Calculated properties

amorphous InZnO_x (In/Zn = 1/3), O atom (bonded to 1 In and 3 Zn; 3.82 Å from the defect) at interstitial H (charge -1; as a hydroxyl; nearest metals Zn at 2.4 Å, Zn at 2.4 Å, Zn at 2.7 Å, Zn at 2.8 Å and Zn at 2.9 Å) by HSE06 on r²SCAN geometries (remark: such values missed their lab check; a learned potential made the glass; it may ionize in a larger cell; metals trap two of the electrons, and in HSE06 such forms are almost never as stable as charge +1; includes a lasting rearrangement of the glass) -> NQCC C_Q for ¹⁷O 2.68 MHz
gaseous MoF4Cl, name: chlorotetrafluoromolybdenum by G0W0@ωB97X-D3(BJ)//ωB97X-D3(BJ) (remark: not checked against measurements) -> electron binding energy of occupied level 13, numbered downward from the highest with degenerate levels taken together 17.0 eV, electron binding energy of occupied level 14, numbered downward from the highest with degenerate levels taken together 17.4 eV, electron binding energy of occupied level 15, numbered downward from the highest with degenerate levels taken together 17.4 eV, electron binding energy of occupied level 16, numbered downward from the highest with degenerate levels taken together 17.9 eV, electron binding energy of occupied level 17, numbered downward from the highest with degenerate levels taken together 18.0 eV, electron binding energy of occupied level 18, numbered downward from the highest with degenerate levels taken together 18.7 eV
TiSi2 in Cmcm, Ar migration by the interstitial mechanism, on the way Ar takes a site of Si and pushes that atom out by r2SCAN (remark: not checked against measurements; the lowest interstitial has a host atom off its site, which may take a high barrier to reach; the small cell strains the interstitial, raising its energy; the small cell strains the saddle, raising its energy; one hop wasn't confirmed by a DFT saddle, so a barrier may be higher; a lower path may have been missed; reaching this path from the most stable site may cost more) -> Em (3D diffusion, without ZPE) 2.07 eV, 3D migration energy barrier Em with zero-point correction 2.07 eV
bare Ag(111), O atom (in ClMoO2; bonded to Mo) of the adsorbed product of the step MoO2Cl2 → MoO2Cl* + Cl*, coverage 0.87 per nm² by PBEsol ΔSCF on r²SCAN+rVV10 geometries (remark: not checked against measurements; the product may have lower forms) -> O 1s binding energy shift relative to O bonded to Mo in gas-phase MoO₂Cl₂ (work function of the adsorbate-free surface added) -3.74 eV
tetragonal SrTiO₃(001) (clean, TiO₂-terminated), etch step *TiF3 + HF(g) → *TiF3-F + H (on 1 O), where F is shared with Ti, Sr and Sr (HF splitting its H-F bond; once the site has reacted with 3 HF), periodic surface cell, 1.21 nm² in area by r²SCAN+rVV10 (remark: other bonds change too; the product isn't quite the equation's) -> zero-point contribution to the reaction energy, referenced to the separated reactants and taken to the product 0.11 eV
hydroxylated β-Ga2O3(010), with 5.8 terminal OH and 5.8 bridging OH per nm², reaction O-H* + Ga(acac)3 → O-Ga(acac)2* + Hacac (first ligand exchange), 1.37 nm² cell by HSE06-D3(BJ)//r²SCAN+rVV10 (remark: not checked against measurements; a bond of the adsorbed molecule has already changed; that state lies past the path's highest saddle) -> E_ads before reaction (negative = bound) -1.37 eV
molybdenum in Im3̄m, randomly placed Zr atoms on Mo sites, c = 6.0/100 per lattice site by r²SCAN on PBEsol geometries -> DOS at EF 0.51 states/(eV atom)
Zn₂SnO₄ (P₄₁₂₂) doped with 1.5×10^21 cm^-3 Mo on Zn sites (6.25% substitution), ordered array of neutral impurities, 6 nearest-neighbor O, pure host's r2SCAN lattice, spin-orbit coupling neglected by LAK on r²SCAN geometries (remark: not checked against measurements) -> calculated band centre of the majority-spin Mo d impurity band in the band gap above the VBM 1.77 eV, calculated bottom of the majority-spin Mo d level in the gap, above the valence band edge 1.58 eV, calculated maximum energy of the majority-spin Mo d-derived gap states above the VBM 1.91 eV, majority-spin in-gap Mo d level occupation 100 %, fraction on Mo of the majority-spin Mo d level in the gap 78 %
an extra Sn atom in amorphous ZrB2, relaxed from the largest voids, mean over sites by RPBE on r²SCAN geometries (remark: the same calculation in r2SCAN missed its lab check; a learned potential made the glass; other atoms move most in some hops; single hops understate the barrier to diffusion) -> smallest single-jump activation barrier 3.13 eV, saddle-point energy of the lowest-barrier hop relative to bulk Sn 5.08 eV
gas-phase DEA to SiCl₃(hmds) forming SiCl₃ + hmds⁻, hmds: bis(trimethylsilyl)amido by ωB97M-V//ωB97X-D3(BJ) (remark: not checked against measurements) -> 0 K thermochemical threshold energy 2.31 eV
the aqueous cleavage of the Si-N bond of SiF3-NHSi(OH)3 (a cluster model of silicon nitride) by water (helped by H3PO4), 3 further explicit waters, etchant at 1 mol/L, an alternative to the lowest path found, associative path by PBE0-D3(BJ)/SMD//B3LYP-D4 (remark: this method missed its lab check; ωB97M-V's Si-N barriers are far below those from measured etch rates) -> Gibbs energy of activation at 25 °C taken as the largest increase from the reactants or any preceding minimum 53.2 kJ/mol
Ir in Fm-3m, step along [1-12] on the (110) surface, unreconstructed, one layer high, from the vicinal (5 3 -1) surface with terraces 4.4 Å wide, for the Ir atom with 8 neighbours within 3.25 Å by PBEsol -> z − z_bulk (z along the outward normal of the vicinal surface) -0.10 Å, average change from bulk in the lengths of bonds to neighboring atoms -1.7 %, centre of the occupied d band (εd − EF) -3.11 eV
a Si dangling bond (backed by two Si and one O) with added O near the interface of HfSiO4 on Si(001), 0.6 Å into the Si from interface 2, the lower (001) face of Si against HfSiO4 by r2SCAN (remark: one site in one model; the site was built around H, so may be tight; a lower structure may be missing; the passivant also bonds to other atoms; includes a wider rearrangement of the stack; not checked against measurements) -> Eb vs. free O atom (EF = EV of Si, positive if bound) 7.41 eV, binding energy Eb with respect to a free O atom (EF at Si mid-gap, Eb > 0 if bound) 7.88 eV, O binding energy with respect to the isolated atom, Fermi energy at the conduction-band edge of Si (positive if binding is favourable) 8.26 eV
amorphous InGaO_x (In/Ga = 1/1), Ga atom (neighbours O at 1.84, 1.89, 1.91 and 2.24 Å; H at 1.66 Å; nearest metal Ga at 2.98 Å; 1.66 Å from the defect) at an O vacancy holding one H (charge +1; as H on metal; the missing O was bonded to 2 In and 1 Ga; nearest metals Ga at 1.7 Å, In at 2.2 Å, In at 2.3 Å, In at 3.6 Å and In at 3.7 Å) by r2SCAN (remark: not checked against measurements; a learned potential made the glass; without the cell's charged background, about 0.2 eV higher per unit of positive charge; with the core hole its sign may differ) -> ΔEB(Ga 1s, initial state) with respect to the pristine-film Ga average 0.25 eV, initial-state Ga 1s core-level shift (CLS) from the same atom's binding energy in the pristine structure 0.33 eV
AlN with dual cation substitution by Zn (8.33%) and Ti (8.33%) in the layered-hexagonal (h-BN-type) phase, layers held planar, epitaxially strained to the (0001) plane of the wurtzite phase at +3% biaxial strain, single Al₄₀Zn₄Ti₄N₄₈ SQS by r2SCAN (remark: not checked against measurements) -> unit-cell dimension a 3.235 Å, unit-cell dimension along the c axis 4.321 Å
diamond cubic silicon in Fd3̄m, N at a substitutional site neighboring Ge at a substitutional site (N_{Si}–Ge_{Si}), M_tot = 1 μ_B at q = 0, M_tot = 0 μ_B at q = -1 by DD-r²SCAN -> ΔQ in the one-dimensional configuration coordinate diagram (0/-1) 2.79 amu^½ Å, peak atomic displacement for the 0/-1 charge-state pair 0.28 Å
pristine RuAl(110), surface Al atom (bonded to 6 Ru and 4 Al, and to 2 C of the adsorbate; 0.2 Å below the adsorbate-free surface's top heavy atom) beside intact adsorbed (benzene)(1,3-cyclohexadiene)ruthenium, θ = 1.00 nm⁻² by PBEsol ΔSCF on r²SCAN+rVV10 geometries (remark: its lab check passed, but had no case like this; partly dissociated, with a bond stretched by over 18%; at best metastable, as a reacted form is lower) -> Al 2p3/2 core-level shift with respect to the substrate line 0.40 eV
hafnium silicate in I4₁/amd, Si antisite on the Hf site neighboring a N-on-O substitution (Si_{Hf}–N_{O}), charge -1, atom: N with 2 Si at 1.67 to 1.71 Å and 1 Hf at 2.23 Å, part of the defect by HSE06 ΔSCF on r²SCAN geometries (remark: such values missed their lab check) -> N 1s BE shift referenced to the nitrogen-on-oxygen defect with charge -1 0.91 eV
substitutional In on an Hf site near the amorphous HfO₂/amorphous In₃GaZn₂O₈ interface, z = 2.1 Å into a-HfO₂ (z = 0 at interface 1), bonding neighbors: 8 O by HISS (remark: one site in one model; shallow levels aren't counted) -> stable defect charge at EF − EV = 0, with EV that of a-In₃GaZn₂O₈ 1 e, defect charge state with the Fermi level at the conduction band edge of amorphous In₃GaZn₂O₈ -1 e
hydroxylated wurtzite ZnO(0001) (5.6 bridging OH/nm²), N atom (in C6H18HfN3; bonded to 2 C and Hf, and to Zn of the surface; one of 2 alike) of the adsorbed product of the step O-H* + Hf(NMe2)4 → O-Hf(NMe2)3* + HNMe2, θ = 0.92 nm⁻² by HSE06 ΔSCF on r²SCAN+rVV10 geometries (remark: not checked against measurements; the slab has an unscreened polarization field; the product may have lower forms) -> N 1s core-level shift with respect to N bound to 2 C and Hf in gas-phase Hf(NMe2)4 -1.83 eV
amorphous In-Ga-Zn oxide (In:Ga:Zn = 3:1:1), O atom (bonded to 3 In and 1 Zn; 3.37 Å from the defect) at interstitial H (charge +1; as a hydroxyl; nearest metals In at 2.5 Å, Ga at 2.6 Å, In at 2.7 Å, In at 2.7 Å and In at 2.7 Å) by r2SCAN (remark: such values missed their lab check; a learned potential made the glass) -> NQCC C_Q for ¹⁷O -1.20 MHz, EFG tensor asymmetry 0.58
aqueous [Te(C3H3O4)(OH)3(H2O)], square pyramidal, singlet, ligand bound by 1 carboxyl O, protonated at carboxyl O; ligand, in any protonation state: malonate by B3LYP-D4/C-PCM with 12 explicit outer waters -> average Te–O(carboxyl) bond length 2.606 Å, mean Te–O(hydroxido) bond length 1.960 Å, average Te–Ow bond distance 2.549 Å, no. of H-bonds donated to outer H₂O 3, number of H-bonds accepted from outer-shell waters 5
a single Ge adatom on monolayer 1T-SnS2 by r²SCAN+rVV10 (remark: may depend on the cell and k-mesh) -> adatom–S bond length (shortest) at the lowest-barrier diffusion transition state 2.37 Å, height above the topmost atom of the clean surface at the saddle point of the lowest-barrier hop 1.50 Å, q_Bader(TS), lowest-barrier hop 0.80 e, absolute value of the Hirshfeld-projected spin moment on the adatom, easiest-hop TS 0.26 μ_B
monoclinic zirconia, Ta-on-Zr substitution neighboring a Cl-on-O substitution (Ta_{Zr}–Cl_{O}), charge -1, spin 1/2, on the O site with 3 Zr at a mean 2.09 Å, about C1 symmetry, nucleus: Zr with 7 O at 2.07 to 2.30 Å, 3.39 Å from the atom with the most spin by PBEsol on HSE06 geometries (remark: this charge is never the stable one) -> integrated spin magnetization in the atom's Voronoi volume 0.008 electrons